DFT results

1. a single Pt adatom at a B step (with a triangular microfacet) of Cu(111): transition-state theory on PBEsol with r²SCAN+rVV10's prefactor (remark: the same calculation in r2SCAN+rVV10 missed its lab check on barriers; the adatom is metastable, as it's lower once it enters or rearranges the surface; only a scale, as the barrier is under 3 kT) terrace hopping rate per path at 25 °C 2.4e+11 s⁻¹, terrace hopping rate per path at 100 °C 3.3e+11 s⁻¹, terrace hopping rate per path at 250 °C 4.9e+11 s⁻¹, terrace hopping rate per path at 400 °C 6e+11 s⁻¹
2. isolated Rh adatom at an Ge-alloyed A-type step edge on Rh(111) (Ge in alternate edge sites): transition-state theory on PBEsol (remark: the same calculation in r2SCAN+rVV10 missed its lab check on barriers; the adatom is metastable, as it's lower once it enters or rearranges the surface; the added element's arrangement is assumed) terrace hopping rate per path at 25 °C 5.2e+09 s⁻¹, terrace hopping rate per path at 100 °C 1.7e+10 s⁻¹, terrace hopping rate per path at 250 °C 6.5e+10 s⁻¹
3. isolated W adatom at the A step of stepped Ru(0001) (square microfacet): transition-state theory on RPBE with PBEsol's prefactor (remark: the same calculation in r2SCAN+rVV10 missed its lab check on barriers; the adatom is metastable, as it's lower once it enters or rearranges the surface) terrace hopping rate per path at 25 °C 260 s⁻¹, terrace hopping rate per path at 100 °C 26000 s⁻¹, terrace hopping rate per path at 250 °C 5e+06 s⁻¹, terrace hopping rate per path at 400 °C 9.2e+07 s⁻¹
4. isolated Ir adatom at an Zn-alloyed B-type step edge on Ir(111) (Zn in alternate edge sites): transition-state theory on RPBE with r²SCAN+rVV10's prefactor (remark: the same calculation in r2SCAN+rVV10 missed its lab check on barriers; the adatom is metastable, as it's lower once it enters or rearranges the surface; the added element's arrangement is assumed) terrace hopping rate per path at 25 °C 320000 s⁻¹, terrace hopping rate per path at 100 °C 7.7e+06 s⁻¹, terrace hopping rate per path at 250 °C 2.9e+08 s⁻¹, terrace hopping rate per path at 400 °C 2.1e+09 s⁻¹
5. isolated Co adatom at the A step of stepped Al(111) (square microfacet): transition-state theory on r²SCAN+rVV10 (remark: this method missed its lab check on barriers; the adatom is metastable, as it's lower once it enters or rearranges the surface; only a scale, as the barrier is under 3 kT) terrace hopping rate per path at 250 °C 1.8e+11 s⁻¹, terrace hopping rate per path at 400 °C 3.4e+11 s⁻¹
6. a single Au adatom at a close-packed step of Mo(110): transition-state theory on RPBE with r²SCAN+rVV10's prefactor (remark: the same calculation in r2SCAN+rVV10 missed its lab check on barriers) terrace hopping rate per path at 25 °C 1.8e+09 s⁻¹, terrace hopping rate per path at 100 °C 6.1e+09 s⁻¹, terrace hopping rate per path at 250 °C 2.4e+10 s⁻¹
7. single Ag adatom at a B-type step on Ag(111): transition-state theory on PBEsol with r²SCAN+rVV10's prefactor (remark: the same calculation in r2SCAN+rVV10 missed its lab check on barriers; only a scale, as the barrier is under 3 kT) terrace hopping rate per path at 25 °C 9.5e+10 s⁻¹, terrace hopping rate per path at 100 °C 1.6e+11 s⁻¹, terrace hopping rate per path at 250 °C 3e+11 s⁻¹, terrace hopping rate per path at 400 °C 4.1e+11 s⁻¹
8. single Ru adatom at an A step (with a square microfacet) of fcc Co(111): transition-state theory on RPBE (remark: the same calculation in r2SCAN+rVV10 missed its lab check on barriers; only a scale, as the barrier is under 3 kT) terrace hopping rate per path at 25 °C 1.2e+11 s⁻¹, terrace hopping rate per path at 100 °C 2.1e+11 s⁻¹, terrace hopping rate per path at 250 °C 3.9e+11 s⁻¹, terrace hopping rate per path at 400 °C 5.6e+11 s⁻¹
9. isolated Ti adatom at the A step of stepped Ni(111) (square microfacet): transition-state theory on r²SCAN+rVV10 with RPBE's prefactor (remark: this method missed its lab check on barriers; only a scale, as the barrier is under 3 kT) terrace hopping rate per path at 25 °C 2.1e+11 s⁻¹, terrace hopping rate per path at 100 °C 3.5e+11 s⁻¹, terrace hopping rate per path at 250 °C 6.5e+11 s⁻¹, terrace hopping rate per path at 400 °C 9e+11 s⁻¹
10. Au monomer at an A step, the kind with square microfacets, on Au(111): transition-state theory on RPBE with r²SCAN+rVV10's prefactor (remark: the same calculation in r2SCAN+rVV10 missed its lab check on barriers; only a scale, as the barrier is under 3 kT) terrace hopping rate per path at 250 °C 9.5e+10 s⁻¹, terrace hopping rate per path at 400 °C 1.7e+11 s⁻¹